First-principles data

Formula & Symmetry & Case & Theory & Quadrupole coupling eQVzz/h of ⁶⁹Ga [MHz] & Field-gradient asymmetry η & Net spin on the atom (in its Voronoi cell) [electrons] & Net p spin on the atom (in its PAW sphere) [electrons] & Net d spin on the atom (in its PAW sphere) [electrons] \\
\hline
wurtzite GaN & P63mc & B on Ga's site next to interstitial F, charge 0, spin 1/2, about Cs symmetry, nucleus: Ga with 4 N at 1.94 to 1.96 Å, 2.97 Å from the atom with the most spin, mean of 2 alike & HSE06 & 6.54 & 0.13 & 0.001 & -0.001 & 0.001 \\